First-principles data

| formula | system | method | remark | ΔE_diss(0 K) [eV] |
|---|---|---|---|---|
| unimolecular decomposition of NFBr(g) to NF(g) and Br(g) | - | r2SCAN-D4//ωB97X-D3(BJ) | not checked against measurements | 1.62 |
| gas-phase dissociation Ir(iPr-amd)(CO)2 → Ir(CO)2 + iPr-amd | iPr-amd: N,N'-diisopropylacetamidinato | ωB97M-V//ωB97X-D3(BJ) | not checked against measurements | 4.36 |
| gas-phase Se(SiH₃)₂ fragmentation yielding Se(SiH₃) and SiH₃ | - | PBE0-D3(BJ)//ωB97X-D3(BJ) | not checked against measurements | 3.21 |
| the gas-phase dissociation Si(O)MeCl → SiMeCl + O | - | CCSD(T)//ωB97X-D3(BJ) | not checked against measurements | 6.11 |